Calculated properties

Calculations on GeIn14Mg9S32 [P1] with r2SCAN meta-GGA yield a bulk modulus of 71 GPa.
With r²SCAN+rVV10, we obtain for CsLa2Y2Te5 [R-3m] a bulk modulus of 46 GPa.
With r²SCAN+rVV10, we obtain for Ge [P2/m] a bulk modulus of 71 GPa. In experiments on Ge (Fd-3m), the bulk modulus is 77.2 GPa (isothermal).
With r2SCAN meta-GGA, we obtain for F6TaTl [Pa-3] a bulk modulus of 9 GPa.
Calculations on ReCo3Al4 [R-3m] with r2SCAN meta-GGA yield a bulk modulus of 201 GPa.
With r²SCAN+U, we obtain for Ba2Fe2GeO7 [P2_12_12_1] a bulk modulus of 83 GPa.
Calculations on As7Ba8Cu4NO32 [Pm] with r²SCAN+U yield a bulk modulus of 60 GPa.
Calculations on Cu3NaO6Zr2 [C2/m] with r2SCAN meta-GGA yield a bulk modulus of 110 GPa.